Simulation summary

Si(001)-(2×1):H at an in-plane strain of −1.5%, neutral Pb atom on Si's site, periodic surface cell, 2.29 nm²; r2SCAN+rVV10; mean length of the Pb atom's bonds to the host (in the sixth atomic layer) 2.56 Å; mean length of the Pb atom's bonds to the host (in the ninth atomic layer) 2.56 Å